Simulation summary

Formula; Case; Theory; Remark; Result
substitutional In on the Si site near the Si(001) surface covered with Si3N4; 3.9 angstroms inside the silicon from interface 1; HSE06 hybrid DFT; "one site in one model; a metastable level; this method missed its lab check"; "+1/0 CTL with respect to the VBM of Si 0.41 eV; 0/-1 CTL with respect to the VBM of Si 0.18 eV"
dangling bond on an O bonded to a single Si, near the interface of SiO2 on Si(111); within non-crystalline SiO2, 4.2 Å from interface no. 1; r2SCAN meta-GGA; "one site in one model; one charge is only metastable; the defect moves or rebonds away from this site; a nearby site is lower; a lower state of another sort isn't counted; its rebonding leaves an atom further out short of a bond; the same calculation in HSE06 missed its lab check"; 0/-1 CTL with respect to the VBM of Si 2.08 eV
substitutional In on the Si site near the Si(001) surface covered with HfO2; 3.0 Å deep in Si, interface 1, top HfO2/Si(001) interface; TASK; "one site in one model; one charge is only metastable; the same calculation in HSE06 missed its lab check"; +1/0 CTL with respect to the VBM of Si -0.05 eV
O vacancy near the interface of a HfO2 and SiO2 bilayer on Si(001), HfO2 outermost; d = 0.9 Å on the amorphous HfO2 side of interface 3 (second SiO2/HfO2 interface), bonded to 2 Hf and 1 Si; HSE06 hybrid DFT; "one site in one model; one charge is only metastable; includes a wider rearrangement of the stack; its rebonding leaves an atom further out short of a bond; not converged with the cell's size; a lower structure may be missing; this method missed its lab check"; "+2/+1 CTL with respect to the VBM of Si 1.86 eV; trap depth below the Si conduction band, +2/+1 transition -0.73 eV; +2/+1 trap level above the valence band edge of amorphous HfO2 5.08 eV; CTL (+2/+1) depth below the a-HfO2 CBM 0.48 eV; +2/+1 trap level above the valence band edge of amorphous SiO2 5.72 eV; CTL (+2/+1) depth below the a-SiO2 CBM 1.76 eV"